Calculated properties

MgO (Fm-3m), interstitial P, charge -1 by r²SCAN => minimum phosphorus–oxygen separation r_min 1.64 Å, spring constant for stretching between phosphorus and the closest oxygen atom 28.9 eV/Å², d(P–Mg) for the 3 closest Mg atoms 2.23 Å, k_stretch(P–Mg) for the 3 nearest Mg atoms 12.9 eV/Å²